When SnGePb6 (space group P-42m) is calculated with r2SCAN, the mean density of states in a window of roughly ±0.4 eV centred on EF is 0.254 states/eV per atom.
When the neutral Pt_Rh defect in PtRh2ScB (space group No. 123) (30-atom supercell) is calculated with r2SCAN, the mean density of states in a window of roughly ±0.4 eV centred on EF is 0.340 states/eV per atom.
We ran WC on the neutral V_Co defect in C15 Co2Zr (24-atom supercell) and found that its mean density of states in a window of roughly ±0.4 eV centred on EF is 1.321 states/eV per atom.
We ran HSE06 on the Ba_K defect in TiKF2Cl2 (space group No. 123) (1 out of 4) and found that its mean density of states in a window of roughly ±0.4 eV centred on EF is 0.138 states/eV per atom, its spin polarization near EF is 100 %, its total spin magnetic moment of the cell is 5 μ_B and its maximum local spin moment is 0.955 μ_B.